Compound, System, Functional, Remark, Result
amorphous In-Ga-Zn oxide (In:Ga:Zn = 5:1:3), "In atom (bonded to 5 O and 1 H; to 5 O without the defect; 2.29 Å from the defect) at interstitial H (charge -1; as H on metal; nearest metals In at 2.0 Å, In at 2.1 Å, In at 2.3 Å, Zn at 2.8 Å and Ga at 3.4 Å)", HSE06 on r2SCAN geometries, "such values missed their lab check, which had only other elements; a learned potential made the glass; usually not the lowest form at this charge", quadrupole coupling C_Q of ¹¹⁵In -168 MHz
amorphous In-Ga oxide (In:Ga = 2:1), "In atom (bonded to 6 O at 2.11 to 2.44 Å), defect-free, quenched sample 2", HSE06 on r2SCAN geometries, "such values missed their lab check, which had only other elements; a learned potential made the glass", quadrupole coupling C_Q of ¹¹⁵In -245 MHz
amorphous In-Ga oxide (In:Ga = 3:1), "In atom (bonded to 6 O; 3.90 Å from the defect) at interstitial H (charge +1; as a hydroxyl; nearest metals In at 2.6 Å, In at 2.7 Å, In at 2.8 Å, In at 2.9 Å and In at 3.0 Å)", r²SCAN, "such values missed their lab check, which had only other elements; a learned potential made the glass; includes a lasting rearrangement of the glass", quadrupole coupling C_Q of ¹¹⁵In -237 MHz; field-gradient asymmetry η 0.56
amorphous InGaZnO4 (cooled at 3 K/ps), "In atom (bonded to 6 O; 2.81 Å from the defect) at interstitial H (charge -1; as a hydroxyl; nearest metals Ga at 2.4 Å, In at 2.5 Å, In at 2.8 Å, In at 3.2 Å and Zn at 3.3 Å)", r²SCAN, "such values missed their lab check, which had only other elements; a learned potential made the glass; it may ionize in a larger cell; metals trap two of the electrons, and in HSE06 such forms are almost never as stable as charge +1; includes a lasting rearrangement of the glass", quadrupole coupling C_Q of ¹¹⁵In 174 MHz; field-gradient asymmetry η 0.81
"indium zinc oxide (amorphous, 1 In per 1 Zn)", "In atom (bonded to 6 O; to 5 O without the defect; 2.95 Å from the defect) at interstitial H (charge -1; as a hydroxyl; nearest metals Zn at 2.5 Å, In at 2.6 Å, In at 2.7 Å, Zn at 2.8 Å and In at 2.8 Å)", HSE06 on r2SCAN geometries, "such values missed their lab check, which had only other elements; a learned potential made the glass; it may ionize in a larger cell; metals trap two of the electrons, and in HSE06 such forms are almost never as stable as charge +1; includes a lasting rearrangement of the glass", quadrupole coupling C_Q of ¹¹⁵In -287 MHz
amorphous InGaZnO_x (In/Ga/Zn molar ratio 2/1/1), "In atom (bonded to 6 O; 3.89 Å from the defect) at interstitial H (charge -1; as a hydroxyl; nearest metals In at 2.5 Å, In at 2.7 Å, Zn at 2.8 Å, Zn at 2.8 Å and In at 2.9 Å)", HSE06 on r2SCAN geometries, "such values missed their lab check, which had only other elements; a learned potential made the glass; the structure isn't a minimum in HSE06; metals trap two of the electrons, and in HSE06 such forms are almost never as stable as charge +1; includes a lasting rearrangement of the glass", quadrupole coupling C_Q of ¹¹⁵In 243 MHz
amorphous In-Ga-Zn oxide (In:Ga:Zn = 4:2:3), "In atom (bonded to 5 O; to 6 O without the defect; 2.56 Å from the defect) at an O vacancy holding two H (charge +2; as one H on metal and a hydroxyl; the missing O was bonded to 4 In; nearest metals In at 2.1 Å, In at 2.3 Å, In at 2.6 Å, In at 2.6 Å and In at 3.3 Å)", LAK on r2SCAN geometries, "such values missed their lab check, which had only other elements; a learned potential made the glass", quadrupole coupling C_Q of ¹¹⁵In 224 MHz
amorphous In2O3, "In atom (bonded to 5 O at 2.03 to 2.29 Å), defect-free, quenched sample 3", r²SCAN, "such values missed their lab check, which had only other elements; a learned potential made the glass", quadrupole coupling C_Q of ¹¹⁵In 201 MHz; field-gradient asymmetry η 0.64
amorphous InGaZnO_x (In/Ga/Zn molar ratio 10/1/1), "In atom (bonded to 5 O; 3.89 Å from the defect) at an O vacancy holding one H (charge -1; as H on metal; the missing O was bonded to 3 In and 1 Zn; nearest metals In at 1.7 Å, In at 2.0 Å, In at 2.3 Å, In at 3.5 Å and In at 3.9 Å)", LAK on r2SCAN geometries, "such values missed their lab check, which had only other elements; a learned potential made the glass; it may ionize in a larger cell; metals trap two of the electrons, and in HSE06 such forms are almost never as stable as charge +1; the sign means little, as η is near 1", quadrupole coupling C_Q of ¹¹⁵In 121 MHz
amorphous InGaZnO_x (In/Ga/Zn molar ratio 4/1/1), "In atom (bonded to 5 O at 2.04 to 2.23 Å), undefected host, quenched structure no. 4", r²SCAN, "such values missed their lab check, which had only other elements; a learned potential made the glass", quadrupole coupling C_Q of ¹¹⁵In -208 MHz; field-gradient asymmetry η 0.84
"indium zinc oxide (amorphous, 5 In per 1 Zn)", "In atom (bonded to 6 O; 2.73 Å from the defect) at interstitial H (charge -1; as a hydroxyl; nearest metals In at 2.6 Å, In at 2.7 Å, In at 2.8 Å, In at 2.9 Å and In at 2.9 Å)", r²SCAN, "such values missed their lab check, which had only other elements; a learned potential made the glass; it may ionize in a larger cell; metals trap two of the electrons, and in HSE06 such forms are almost never as stable as charge +1; includes a lasting rearrangement of the glass", quadrupole coupling C_Q of ¹¹⁵In -341 MHz; field-gradient asymmetry η 0.82
"indium zinc oxide (amorphous, 1 In per 3 Zn)", "In atom (bonded to 5 O and 1 H; to 6 O without the defect; 1.99 Å from the defect) at an O vacancy holding two H (charge 0; as two H on metals; the missing O was bonded to 1 In and 3 Zn; nearest metals Zn at 1.9 Å, Zn at 2.1 Å, Zn at 2.2 Å, In at 2.3 Å and Zn at 3.0 Å)", r²SCAN, "such values missed their lab check, which had only other elements; a learned potential made the glass", quadrupole coupling C_Q of ¹¹⁵In -149 MHz; field-gradient asymmetry η 0.36
amorphous InGaZnO_x (In/Ga/Zn molar ratio 2/2/1), "In atom (bonded to 6 O at 2.05 to 2.46 Å), undefected host, quenched structure no. 2", r²SCAN, "such values missed their lab check, which had only other elements; a learned potential made the glass", quadrupole coupling C_Q of ¹¹⁵In 302 MHz; field-gradient asymmetry η 0.11
amorphous InGaZnO_x (In/Ga/Zn molar ratio 3/1/2), "In atom (bonded to 6 O at 2.04 to 2.29 Å), undefected host, quenched structure no. 7", r2SCAN with semicore states, "such values missed their lab check, which had only other elements; a learned potential made the glass", quadrupole coupling C_Q of ¹¹⁵In -278 MHz
amorphous In-Ga-Zn oxide (In:Ga:Zn = 3:1:1), "In atom (bonded to 5 O at 2.09 to 2.30 Å), defect-free, quenched sample 4", r2SCAN with semicore states, "such values missed their lab check, which had only other elements; a learned potential made the glass", quadrupole coupling C_Q of ¹¹⁵In -171 MHz
amorphous InGaZnO_x (In/Ga/Zn molar ratio 2/1/2), "In atom (bonded to 5 O and 1 H; to 6 O without the defect; 1.81 Å from the defect) at interstitial H (charge -1; as H on metal; nearest metals Zn at 1.7 Å, In at 1.8 Å, In at 2.4 Å, In at 3.1 Å and Zn at 3.6 Å)", LAK on r2SCAN geometries, "such values missed their lab check, which had only other elements; a learned potential made the glass; usually not the lowest form at this charge", quadrupole coupling C_Q of ¹¹⁵In 169 MHz